First-principles data

NiGeP in P21/c
functional: r2SCAN meta-GGA
elastic shear modulus: 77 GPa
tensile modulus: 194 GPa

AgZnGaS3 in Cm
functional: HSE06 hybrid DFT
computed band gap: 1.98 eV

SrScSi4N7 in No. 186
functional: r2SCAN meta-GGA
cell volume per atom: 11.1 Å³/atom

zinc-blende InP in F-43m
functional: HSE06 hybrid DFT
bulk modulus K at the HSE06 level: 69 GPa
elastic shear modulus μ at the HSE06 level: 36 GPa
HSE06 Young's modulus: 92 GPa
measured: bulk modulus 71 GPa (cubic), shear modulus 33 GPa, Young's modulus 89 GPa

RbTmW2O8 in No. 164
functional: HSE06 hybrid DFT
remark: 4f moments left out
magnetization M: 0.00 μ_B/atom

NdNiAl4 in Cmcm
functional: r2SCAN meta-GGA
remark: 4f moments left out
magnetization M: 0.00 μ_B/atom

NiAs-type MnSb in P63/mmc
functional: r2SCAN meta-GGA
highest magnetic moment on any atom: 3.90 μB
magnetization: 1.00 T
spin polarization ratio at the Fermi energy (absolute value): 5 %
lowest energy among non-FM spin configurations, referenced to FM: 80 meV per magnetic atom
measured: ordered moment 3.3 μB (NiAs type, powder, for Mn, 293 K, magnetic form factor extrapolated to zero scattering vector, neutron diffraction), saturation magnetisation 0.892 T (298 K)

Ca5Te4S in No. 71
functional: the RPA on formation and cohesion (on r2SCAN's orbitals)
RPA atomization energy per atom: 3.90 eV/atom
RPA-calculated E_form: -1.96 eV/atom

Mn3Al10 (10-10) surface in No. 194
functional: r2SCAN meta-GGA
surface energy: 1.37 J m-2

BaLa4Cu4FeO13 in No. 83
functional: HSE06 hybrid DFT
computed band gap: 0.00 eV

GaAl3Sb4 in No. 215
functional: G0W0 with spin-orbit coupling
computed band gap: 1.08 eV

ScO2 in No. 12
functional: r2SCAN+rVV10
cell volume per atom: 10.4 Å³/atom